DFT results

Ta2Nb2CN in Imm2
functional: HSE06
remark: doubtful: it includes the strain energy of another functional's geometry
ΔH_f: -0.70 eV per atom